Computed values

## a-Si3N4 slab terminated by NH2 (4.3 nm⁻²) and NH (4.3 nm⁻²), reaction [C5HF6O2]* + HfCl4 → Cl* + [C5HF6O2]HfCl3 at a full inhibitor layer of hexafluoroacetylacetone (enol) (bound by Hhfac + NH2* → C5HO2F6* + NH3; 1.7 per nm²), 1.16 nm² cell
HSE06-D3(BJ)//r²SCAN+rVV10 results
remark: not checked against measurements; its edge-sharing tetrahedra may be unusually reactive; one patch of a glass that a learned potential made; the slab has a lower form
transition-state energy relative to the separated reactants: 1.06 eV
barrier height measured from the adsorbed state: 1.89 eV
reaction energy from the separated reactants to the adsorbed products: -0.91 eV
ΔE, separated reactants → separated products: -0.19 eV

## amorphous SiO2 surface bearing 4.1 OH groups per nm², reaction [CHO2]* + MoO2Cl2 → Cl* + [CHO2]MoO2Cl at a full inhibitor layer of HCOOH (bound by HCOOH + OH* → CHO2* + H2O; 4.1 per nm²), less one molecule per cell,, 1.45 nm² cell
ωB97M-V//r²SCAN+rVV10 results
remark: not checked against measurements; one patch of a glass that a learned potential made; the slab has a lower form
transition-state energy relative to the separated reactants: 0.59 eV
barrier height measured from the adsorbed state: 1.65 eV
reaction energy from the separated reactants to the adsorbed products: -0.24 eV
ΔE, separated reactants → separated products: 0.38 eV